{"compound": "trigonal Y3NiIn3Si2", "space_group": "#157", "system": "neutral native Y interstitial, 27-atom supercell", "method": "r2SCAN meta-GGA", "largest shift of a host atom [Å]": 2.913}
{"compound": "trigonal Ge3Si7C2", "space_group": "#156", "system": "neutral O in an interstitial position, 36-atom supercell", "method": "r2SCAN meta-GGA", "remark": "doubtful: the cells may differ in a second way, such as a distortion that only some of them made, so their differences needn't come from the stated change", "largest shift of a host atom [Å]": 1.315}
{"compound": "orthorhombic VCr2AlB4", "space_group": "#47", "system": "neutral Al vacancy, 32-atom supercell", "method": "r2SCAN meta-GGA", "largest shift of a host atom [Å]": 0.057}
{"compound": "monoclinic GaBP2", "space_group": "#6", "system": "neutral native Ga interstitial, 24-atom supercell", "method": "r2SCAN meta-GGA", "largest shift of a host atom [Å]": 1.379}
{"compound": "tetragonal ZrNbGe2Sb2", "space_group": "#99", "system": "neutral C in an interstitial position, 24-atom supercell", "method": "r2SCAN meta-GGA", "largest shift of a host atom [Å]": 0.167}
{"compound": "monoclinic Si5C7", "space_group": "#6", "system": "neutral Si vacancy (site 4 of 5), 24-atom supercell", "method": "r2SCAN meta-GGA", "largest shift of a host atom [Å]": 0.686}
{"compound": "Ba2Pd6BAs", "space_group": "C2/m", "system": "neutral H interstitial, 30-atom cell", "method": "r2SCAN meta-GGA", "largest shift of a host atom [Å]": 0.070}
{"compound": "monoclinic Hf3ZrN2", "space_group": "#12", "system": "neutral H in an interstitial position, 36-atom supercell", "method": "r2SCAN meta-GGA", "largest shift of a host atom [Å]": 0.041}
{"compound": "orthorhombic Hf2Zr2Al3", "space_group": "#65", "system": "neutral C in an interstitial position, 28-atom supercell", "method": "r2SCAN meta-GGA", "largest shift of a host atom [Å]": 0.315}
{"compound": "orthorhombic LaAuOS", "space_group": "#67", "system": "neutral Ar in an interstitial position, 32-atom supercell", "method": "r2SCAN meta-GGA", "largest shift of a host atom [Å]": 1.878}
{"compound": "BaGeOsO6", "space_group": "P312", "system": "neutral Ge interstitial, 27-atom cell", "method": "r2SCAN meta-GGA", "largest shift of a host atom [Å]": 0.511}
{"compound": "orthorhombic IrGaS", "space_group": "#31", "system": "neutral S-on-Ir antisite defect, 24-atom supercell", "method": "r2SCAN meta-GGA", "largest shift of a host atom [Å]": 0.254}